DFT results

| Crystal | System | Theory | Remark | Energy barrier for a neighboring Ni atom to hop into the vacancy [eV] |
|---|---|---|---|---|
| nickel vacancy defect in the amorphous phase of Ni50Ta50 | averaged over sites | DFT (r2SCAN) | not checked against measurements; a learned potential made the glass; only 2 sites gave a value; sites were chosen for an easy hop of the host's atom | 1.52 |